formula, symmetry, case, method, remark, electron affinity [eV]
AgAlSSe, Cc, "(010) surface, 8.2 Å film", GGA-PBE, -, 4.03
Pb₃Bi₂Sb₄Te₁₂, -, nanosheet, GGA-PBE, -, 4.41
NaBiSe₂, "Fd3̄m, #227", "(001) surface plane, film 12.1 angstroms in thickness", GGA-PBE, -, 3.44
BiSb, "R3m, #160", "(112̄0) surface plane, film 11.0 angstroms in thickness", HSE, "doubtful: the step to a band edge, which was taken from another method's bands, may not hold here", 4.19
TlNaF₂, "R3̄m, #166", "(112̄0) surface plane, film 5.2 angstroms in thickness", LDA, -, 2.57
MgZnO₂, "P3m1, #156", "(112̄0) surface plane, film 4.9 angstroms in thickness", HSE06@PBE, -, 3.25
PbBr2, P63mc, "sheet, 1 layer", LDA, -, 4.45
YNbO4, P2/c, "(001) surface, 10.6 Å film", GGA-PBE, -, 3.74
HfZrS4, P2/m, "sheet, 2 layers", GGA-PBE, -, 5.39
Na₂ClBr, "R3̄m, #166", "(112̄0) surface plane, film 11.9 angstroms in thickness", LDA, -, 2.34
SnGeBi4Te8, C2/m, "sheet, 2 layers", HSE, -, 4.31
BiSbSeTe2, C2/m, "sheet, 2 layers", GGA-PBEsol, -, 4.57